Simulation summary

InAl4N2P3 (R3m)
functional: B1WC
calculated smallest direct gap: 0.666 eV

Sc2Ti6N (Fm-3m), under uniaxial strain of -1.5% in the [001] direction
functional: MS-B86bl
density of states within about 0.2 eV of the Fermi level: 1.240 states/eV per atom

Rb2MgIBr3 (Immm), under 6 GPa pressure
functional: evGW0@PBEsol
calculated smallest direct gap: 6.594 eV

Ni7Ag2 (P-62m)
functional: DFT-PBEsol
magnetic moment: 0.4 μB/atom

Ag12Sn2BiSb (I4/mmm)
functional: BEEF-vdW
density of states within about 0.4 eV of the Fermi level: 0.286 states/eV per atom

pyrochlore Ca2Ta2O7, under uniaxial strain of -0.8% in the [111] direction
functional: DFT-HSE06
electron effective mass: 0.69 m_e

IrTeBr (Pmmn)
functional: rVV10
density of states within about 0.2 eV of the Fermi level: 0.219 states/eV per atom
shear modulus (Hill average): 23.80 GPa
Young's modulus (Hill average): 59.84 GPa
Poisson's ratio (Hill average): 0.257

Ag2SbGaTe4 (Aem2)
functional: PET-MAD-S 1.6 (machine-learned potential)
highest zone-centre vibration of the computed cell: 207.9 cm⁻¹
energy relative to the Fmm2 order: 40.34 meV/atom

MnFe3Co3Pt (P4mm)
functional: DFT-HSE06
remark: not the ground state; doubtful: it relaxed to a cell whose proportions differ from the given one's by over 8%
volume: 13 Å³/atom

Y2Cu2In (P4/mbm)
functional: DFT-r2SCAN
density of states within about 0.2 eV of the Fermi level: 0.746 states/eV per atom

Ge3Pb8C (P3m1)
functional: DFT-PBEsol
volume: 32 Å³/atom

CuFeBr2I2 (P1)
functional: r2SCAN+rVV10
formation energy: -0.7 eV/atom

In9Al3O2 (P-3m1)
functional: DFT-HSE06
calculated band gap: 0.0 eV

CaNi2Sb2 (C2/m)
functional: r2SCAN-L
remark: doubtful: it includes the strain energy of another functional's geometry
formation energy: -0.5 eV/atom

tetrataenite (NiFe), +1.12% [100]/[001] shear strain
functional: OFR2
magnetic moment: 1.6 μB/atom
observed: unstrained Fe0.5Ni0.5 (alloy, Fm-3m): saturation moment per atom = 1.56 μB (single crystal, 300 K, disordered, volume magnetization)

A15 Nb3Ge (Pm-3n)
functional: PBEsol+DMFT
largest lasting moment of a d shell in the paramagnet: 0.147 μB
largest instantaneous moment of a d shell: 1.726 μB
mass enhancement of the quasiparticles: 1.117